formula & symmetry & system & method & remark & result & experiment \\
\hline
NiCo₄ & Immm & +2.4% biaxial strain in the (100) plane, other dimensions held & DFT (r2SCAN) & - & lowest zone-centre optic mode frequency (negative when imaginary) 112.2 1/cm & - \\
Pb2GeSSe5 & P3m1 & on the lattice of Sn2GeSSe5 & r2SCAN+rVV10 & - & lowest zone-centre optic mode frequency (negative when imaginary) 15.92 1/cm & - \\
Ba2CaH6 & Fm-3m & - & vdW-DF3-opt2 & - & lowest zone-centre optic mode frequency (negative when imaginary) -252.8 1/cm & - \\
LuSrO₄ & Cm & - & DFT (r2SCAN) & doubtful: a missing or small moment may come from starting with too little spin, or none & lowest zone-centre optic mode frequency (negative when imaginary) 97.58 1/cm & - \\
Ru₃WN₄ & P3m1 & - & DFT (PBEsol) & - & lowest zone-centre optic mode frequency (negative when imaginary) 52.18 1/cm; phonon-limited resistivity along the c axis at 300 K 128.8 μΩ·cm; electron-phonon interaction constant lambda 0.975 & - \\
silver(I) nitrate & R-3c & +4.5% shear strain between [0001] and [11-20] & DFT (r2SCAN) & - & lowest zone-centre optic mode frequency (negative when imaginary) -48.18 1/cm; orientationally averaged electronic relative permittivity ε_r,∞ 3.478; static refractive index n(0) averaged over directions 1.865 & unstrained AgNO3 (Pbca): refractive index 1.729 (at 589 nm) \\
TaW3Mo4 & Pmmm & - & HSE12s & - & lowest zone-centre optic mode frequency (negative when imaginary) 104.6 1/cm & - \\
Nb₃Zr₃N₄ & R32 & - & PET-OMAD-S (machine-learned potential) & - & lowest zone-centre optic mode frequency (negative when imaginary) 160.6 1/cm & - \\
tetragonal silicon(IV) sulfide & I-42d & -1.6% biaxial strain in the (001) plane & DFT (PBEsol) & - & lowest zone-centre optic mode frequency (negative when imaginary) 118.1 1/cm; mean phonon thermal conductivity κ_ph at a temperature of 300 K 10.76 W/mK; lattice thermal conductivity perpendicular to the c axis at 300 K 9.466 W/mK; lattice thermal conductivity parallel to c (300 K) 13.33 W/mK; average lattice thermal conductivity of the isotopically pure crystal at 300 K 10.93 W/mK & - \\
Al₂GaScN₄ & P3m1 & - & PET-OMat-S (machine-learned potential) & - & lowest zone-centre optic mode frequency (negative when imaginary) 115.2 1/cm; mean phonon thermal conductivity κ_ph at a temperature of 300 K 62.97 W/mK; lattice thermal conductivity perpendicular to the c axis at 300 K 79.82 W/mK; lattice thermal conductivity parallel to c (300 K) 29.26 W/mK; average lattice thermal conductivity of the isotopically pure crystal at 300 K 64.27 W/mK & - \\
SrNi2Si2 & I4/mmm & - & DFT (PBEsol) & - & lowest zone-centre optic mode frequency (negative when imaginary) 121.7 1/cm; phonon-induced electrical resistivity parallel to the basal plane at 300 K 23.46 μΩ·cm; phonon-limited resistivity along the c axis at 300 K 23.36 μΩ·cm; electron-phonon interaction constant lambda 0.545; mean free path of electrons at 300 K 4.571 nm & - \\
HfGaAl2 & I4/mmm & - & hybrid DFT (HSE06) & - & lowest zone-centre optic mode frequency (negative when imaginary) 80.28 1/cm & - \\